Computed values

Ga<sub>3</sub>Rh<sub>4</sub>Y<sub>2</sub>BC<sub>2</sub> (No. 38) by DFT-PBEsol → formation energy from the elements -0.3 eV atom⁻¹
InCuNi<sub>2</sub> (No. 139) by N12 → formation energy from the elements -0.2 eV atom⁻¹
wurtzite AlSb, biaxially strained by -2.25% in the (0001) plane by DFT-r2SCAN → strain energy 12.46 meV/atom, mean biaxial stress (tension positive) -3.104 GPa
CsKMgSe2 (I-4m2) by DFT (LDA) → formation energy from the elements -1.1 eV atom⁻¹
Ga7NAs6 (I-4m2) by DFT-r2SCAN → hole eff. mass (directional harmonic avg.) 0.109 m_0
Co<sub>2</sub>NiSi<sub>3</sub> (No. 123) by DFT-PBEsol → formation energy from the elements -0.5 eV atom⁻¹
ilmenite SnCdO<sub>3</sub>, biaxially strained by +1.2% in the (10-10) plane by DFT-r2SCAN → calculated electronic band gap 1.7 eV [measured: unstrained SnCdO3 (ilmenite, R-3): band gap 3.07 eV]
GaSc<sub>2</sub>N<sub>3</sub> (No. 63) by DFT-HSE06 → formation energy from the elements -1.4 eV atom⁻¹
MgHe<sub>2</sub>TiF<sub>6</sub> (No. 225) by r2SCAN+D3(BJ) (remark: doubtful) → hole eff. mass (directional harmonic avg.) 3.076 m_0
ZnSc<sub>2</sub>GeN<sub>4</sub> (No. 82), biaxially strained by +2.4% in the (110) plane by DFT-HSE06 → calculated electronic band gap 3.8 eV
ZrPtZn (P-62m) by HSEsol → near-Fermi-level density of states (DOS, window half-width ≈ 0.2 eV) 0.477 states/eV per atom
NbHfO₄ (#119), at 4 GPa by HSE03 → calculated electronic band gap 0.0 eV
Mg3HgSe4 (P-43m) by DFT-PBEsol → static dielectric constant κ 10
Cu<sub>5</sub>Pd<sub>3</sub> (No. 65), +2.4% axial strain in the [001] direction by MEAM (force field) (remark: without LO-TO splitting) → highest optical phonon frequency at Γ 205 cm⁻¹
PtRhTi (No. 194) by vdW-DF-cx → near-Fermi-level density of states (DOS, window half-width ≈ 0.2 eV) 0.734 states/eV per atom
LaBa<sub>3</sub> (No. 65) by DFT-PBEsol → formation energy from the elements 0.1 eV atom⁻¹
Ni<sub>3</sub>Ti<sub>2</sub> (No. 12) by DFT-r2SCAN → V/N 13 Å³ per atom
BiAuOSe (No. 129) by HSE06+D3(BJ) → V/N 18 Å³ per atom
Cu3Ni3Sn2 (Fmmm), +1.5% biaxial strain in the (100) plane by PET-OMat-S (machine-learned potential) (remark: without LO-TO splitting) → highest optical phonon frequency at Γ 244 cm⁻¹
Hf<sub>2</sub>Y (No. 166) by optPBE-vdW → formation energy from the elements 0.1 eV atom⁻¹
HfAg<sub>2</sub>I<sub>6</sub> (No. 148) by rVV10 → hole eff. mass (directional harmonic avg.) 0.752 m_0, polycrystalline shear modulus in the Voigt-Reuss-Hill approximation 8.25 GPa, Young's modulus (Voigt–Reuss–Hill average) 21.83 GPa, elastic constant C<sub>11</sub> 37.12 GPa, elastic constant C<sub>12</sub> 20.39 GPa
CaCoF6 (R-3m) by mBEEF → largest on-site spin moment 3.392 μB
GaPdSrBa (No. 160) by vdW-DF (remark: doubtful: it relaxed to a cell whose proportions differ from the given one's by over 8%) → formation energy from the elements -0.6 eV atom⁻¹
AlIn<sub>2</sub>NSb<sub>2</sub> (No. 156) by DFT-HSE06 → V/N 26 Å³ per atom